1. TaPtGe [Pnma]: PET-OMat-S (machine-learned potential) volume 16.3 Å³ per atom
2. ZrCu3S4 [P-43m], -1% biaxial strain in the (001) plane: r²SCAN density 4.060 g/cm³, mean distance to the nearest neighbour 2.391 Å, shortest distance from Cu to its first shell of neighbours 2.390 Å, longest distance from Cu to its first shell of neighbours 2.392 Å, strain normal to the (001) plane 0.328 %
3. Fe2Pt3Ni2 [I4mm]: PBEsol volume 12.8 Å³ per atom
4. PoAsBr [P3m1]: r2SCAN+D3(BJ) mean electron effective mass 0.19 electron masses
5. Ba4PtAu [C2/m]: PET-OMat-S (machine-learned potential) lowest optical phonon at the zone centre (negative if imaginary) 32.48 cm⁻¹
6. NiCu [C2]: PBEsol net magnetic moment 0.09 μB per atom
7. ScPdCu3Ni [R3m], +0.5% biaxial strain in the (0001) plane: PBEsol volume 13.1 Å³ per atom
8. CdSiP2 [I-42d]: vdW-DF-cx mean electron effective mass 0.34 electron masses
9. Ca2Sn4BiSb3 [Pm]: BLYP calculated band gap 0.00 eV
10. Ni2MoTe6 [C2/m]: HSE06 (remark: not the ground state; doubtful: it includes the strain energy of another functional's geometry) formation energy -0.20 eV per atom
11. FeRhAu [P4/nmm]: r²SCAN (remark: doubtful: it relaxed to a cell whose proportions differ from the given one's by over 8%) volume 14.9 Å³ per atom
12. Ti2NbWCo4Al4 [Cm]: vdW-DF-C09 density of states within about 0.4 eV of the Fermi level 0.694 states/eV per atom